We ran hybrid DFT (HSE06) on SrPbBaBN3 (I4/mmm) (remark: doubtful: it includes the strain energy of another functional's geometry) and found that its energy of mixing from Sr2BaBN3 and Pb2BaBN3 in the P4/mmm structure is -31.02 meV/atom.